Relaxed structures from a DFT study of the reaction Sc(Me-amd)Cp2* → ScCp2* + Me-amd* on Al/Sc-terminated Al3Sc(111) precovered with 6.9 CH3 per nm²

They can include metastable forms and reference structures, such as a clean host or a free molecule. Learned potentials proposed many of the starting structures, and made any amorphous part.

A slab (Al84C14H42Sc28), relaxed in rev-vdW-DF2 with the first 56 atoms held:
168
Lattice="15.3199 0 0 -7.66 13.2674 0 0 0 27.5" pbc="T T F"
Sc 0 0 6
Al 7.66 0 6
Al 2.736 0.948 6
Al 10.396 0.948 6
Sc 5.471 1.895 6
Al 13.131 1.895 6
Al 0.547 2.843 6
Al 8.207 2.843 6
Al 3.283 3.791 6
Sc 10.943 3.791 6
Al -1.641 4.738 6
Al 6.019 4.738 6
Sc 1.094 5.686 6
Al 8.754 5.686 6
Al -3.83 6.634 6
Al 3.83 6.634 6
Al -1.094 7.581 6
Sc 6.566 7.581 6
Al 1.641 8.529 6
Al 9.301 8.529 6
Sc -3.283 9.477 6
Al 4.377 9.477 6
Al -0.547 10.424 6
Al 7.113 10.424 6
Al -5.471 11.372 6
Sc 2.189 11.372 6
Al -2.736 12.32 6
Al 4.924 12.32 6
Al 6.019 0.316 8.364
Al 13.678 0.316 8.364
Al 1.094 1.264 8.364
Sc 8.754 1.264 8.364
Al 3.83 2.211 8.364
Al 11.49 2.211 8.364
Sc -1.094 3.159 8.364
Al 6.566 3.159 8.364
Al 1.641 4.107 8.364
Al 9.301 4.107 8.364
Sc 4.377 5.054 8.364
Al 12.037 5.054 8.364
Al -0.547 6.002 8.364
Al 7.113 6.002 8.364
Al 2.189 6.95 8.364
Sc 9.848 6.95 8.364
Al -2.736 7.897 8.364
Al 4.924 7.897 8.364
Sc 0 8.845 8.364
Al 7.66 8.845 8.364
Al -4.924 9.793 8.364
Al 2.736 9.793 8.364
Al -2.189 10.74 8.364
Sc 5.471 10.74 8.364
Al 0.547 11.688 8.364
Al 8.207 11.688 8.364
Sc -4.377 12.636 8.364
Al 3.283 12.636 8.364
Sc 12.038 0.63 10.717
Al -0.56 1.579 10.697
Sc 2.203 2.496 10.744
Al 9.853 2.559 10.746
Al 12.579 3.448 10.735
Al 2.703 5.345 10.74
Al 5.453 6.338 10.75
Al -4.391 8.25 10.708
Al -1.651 9.14 10.74
Al 6.022 9.195 10.746
Sc 8.742 10.115 10.66
Al 3.832 11.05 10.705
Al 6.54 11.974 10.7
Al -6.019 12.92 10.697
Al 1.661 12.983 10.749
Al 4.352 0.635 10.786
Al 7.067 1.57 10.754
Al 4.943 3.441 10.756
Al -0.015 4.41 10.781
Sc 7.655 4.432 10.777
Al 10.411 5.396 10.756
Sc -2.199 6.313 10.826
Al 0.573 7.245 10.772
Al 8.197 7.288 10.766
Sc 3.282 8.209 10.761
Al 1.111 10.13 10.758
Al -3.826 11.053 10.761
Sc -1.09 12.006 10.775
Al 0.478 2.675 12.965
Al -0.365 10.468 13.042
Al 5.058 12.281 13.042
Sc 7.641 13.235 12.982
Al 7.602 0.146 13.068
Al 10.451 0.903 13.128
Al 8.343 2.852 13.062
Sc 10.95 3.815 13.143
Al 3.2 3.884 13.058
Al 5.933 4.615 13.073
Al 8.635 5.819 13.068
Al 3.938 6.627 13.073
Al 11.33 6.59 13.135
Sc 6.551 7.615 13.138
Al -1.129 7.711 13.082
Al 9.366 8.616 13.061
Sc -3.261 9.47 13.141
Al 4.393 9.635 13.061
Al -5.574 11.397 13.066
Sc 2.242 11.437 13.114
Al -2.804 12.196 13.08
Sc 5.398 1.867 13.239
Al 13.136 1.919 13.179
Al -1.533 4.644 13.161
Sc 1.079 5.678 13.207
Al 1.688 8.466 13.183
Al 2.706 0.885 13.256
Al 7.116 10.417 13.255
C 0.557 10.848 14.922
C 6.911 0.576 15.008
C 9.215 3.181 14.968
C 5.86 3.84 15.022
C 2.421 4.281 14.966
C 11.334 5.522 14.98
C 7.972 6.507 14.96
C 4.653 7.222 14.961
C -1.962 8.223 14.973
C -2.968 11.231 14.963
C 2.909 13.181 14.993
C -0.682 4.964 15.05
H 7.612 7.546 15.137
H 1.621 10.614 15.142
C 3.497 1.19 15.161
H 10.284 2.987 15.204
H 11.792 4.524 15.164
C 1.52 7.853 15.18
H -3.045 8.327 15.199
H -3.679 10.403 15.179
H 3.031 12.097 15.202
H 6.526 1.552 15.34
H 1.967 5.216 15.327
H 5.688 7.449 15.277
H 4.07 8.087 15.304
H 11.518 0.343 15.361
H 5.164 3.049 15.35
H 1.785 3.474 15.362
H 0.03 5.749 15.362
H 8.962 6.574 15.436
H 7.9 0.543 15.495
H 4.547 1.06 15.467
H 8.718 2.345 15.48
H 6.824 3.657 15.513
H -0.336 4.013 15.483
H 8.92 4.094 15.505
H 3.371 4.253 15.521
H 5.437 4.74 15.496
H 10.399 5.546 15.55
H -3.301 6.198 15.509
H 1.943 6.905 15.535
H -1.694 7.276 15.463
H -1.448 9.01 15.54
H 0.051 10.042 15.471
H -2.036 11.024 15.509
H 0.318 11.776 15.452
H -3.457 12.07 15.477
H -1.355 13.069 15.494
H 2.982 0.325 15.613
H -1.595 5.237 15.598
H 7.36 5.827 15.569
H 4.365 6.371 15.603
H 0.512 7.949 15.6
H 9.773 0.265 15.669
H 3.111 2.077 15.672
H 2.143 8.615 15.677
